Calculated properties

With r²SCAN+rVV10 shifted to the HSE06 gap, we obtain for HgSO4·3H2O (space group Cc) a long-wavelength limit of the optical refractive index n∞ of 1.63, an ion-clamped dielectric constant of 2.66, a refractive index n (λ = 589 nm) of 1.65, an optical anisotropy Δn in the long-wavelength limit of 0.015, a refractive-index anisotropy at 589 nm of 0.016 and a V-number of 51.